Calculated properties

Calculations on a Ga vacancy near the interface of Al2O3 on GaN(0001) (d = 3.4 Å from interface 1 into GaN, (0001) Ga-face of GaN abutting Al2O3, NN: 4 N) with HSE06 hybrid DFT (remark: one site in one model; this method missed its lab check) yield a one third of the trace of the 14N hyperfine tensor A, atom with the most spin, charge state 0 of 10.7 MHz.
With HSE06 hybrid DFT, we obtain for an O vacancy with added N near the interface of amorphous SiO2 on amorphous InGaZnO4 (model 2) (1.3 Å into the amorphous InGaZnO4 from interface 2) (remark: one site in one model; this method missed its lab check) a one third of the trace of the 14N hyperfine tensor A, atom with the most spin, charge state +2 of 36.0 MHz.
With HSE06 hybrid DFT, we obtain for an O vacancy with added NH near the a-Al2O3/a-InGaZnO4 interface (at a depth of 1.5 Å in amorphous InGaZnO4 from interface 1) (remark: one site in one model; the passivant doesn't stay bonded at the defect; this method missed its lab check) a one third of the trace of the 14N hyperfine tensor A, atom with the most spin, charge state +4 of 20.7 MHz.
Calculations on an O vacancy with added NH near the a-Al2O3/a-InGaZn4O7 interface (at a depth of 0.2 Å in amorphous Al2O3 from interface 1) with HSE06 hybrid DFT (remark: one site in one model; the passivant doesn't stay bonded at the defect; this method missed its lab check) yield a one third of the trace of the 14N hyperfine tensor A, atom with the most spin, charge state -1 of 20.2 MHz.
With HSE06 hybrid DFT, we obtain for an O vacancy with added N near the interface of amorphous HfO2 on amorphous In2O3 (2.4 Å into the amorphous In2O3 from interface 1) (remark: one site in one model; this method missed its lab check) a one third of the trace of the 14N hyperfine tensor A, atom with the most spin, charge state +2 of 26.1 MHz.
With HSE06 hybrid DFT, we obtain for an O vacancy with added N near the interface of amorphous HfO2 on amorphous In3GaZn2O8 (2.9 Å into the amorphous In3GaZn2O8 from interface 1) (remark: one site in one model; its depth differs with its charge; this method missed its lab check) a one third of the trace of the 14N hyperfine tensor A, atom with the most spin, charge state +4 of 49.4 MHz.